crystal & symmetry & case & functional & calculated energy gap [eV] \\
\hline
Zr2CoS4 & Cm & (010) surface, 5.4 Å film & PBEsol+DMFT & 0.00 \\
Co$_{2}$NiCu & P3m1, No. 156 & - & PBEsol+DMFT & 0.00 \\
Cs4BeP2 & R-3m & (10-10) surface, 5.2 Å film & HISS+SOC & 0.39 \\
ordered Cd$_{0.25}$Hg$_{0.75}$Se$_{0.5}$S$_{0.5}$ & Cmm2, No. 35 & - & AM05 & 0.00 \\
InGaNAs & Pmc21 & (110) surface, 16.4 Å film & HISS+SOC & 1.27 \\
Ag4Zn5 & I4/mmm & (100) surface, 16.5 Å film & r²SCAN+SOC & 0.00 \\
Y$_{4}$Ir$_{2}$Pd(10-11) & R-3m, No. 166 & t$_{film}$ = 8.2 Å & HSE06 hybrid DFT & 0.00 \\
MgZn$_{2}$SnSe$_{4}$ & I-42m, No. 121 & - & DFT-LDA & 0.60 \\